{"compound": "In3Ru(100) surface", "space_group": "P42/mnm", "system": "14.0 Å thick", "method": "HSE06", "remark": "doubtful: it includes the strain energy of another functional's geometry", "surface formation energy [J/m²]": 1.63}
{"compound": "C2Nb3P2Ti(11-20) surface", "space_group": "P3m1", "system": "4.9 Å thick", "method": "HSE12s", "density of states within about 0.2 eV of the Fermi energy [states/eV per atom]": 0.355}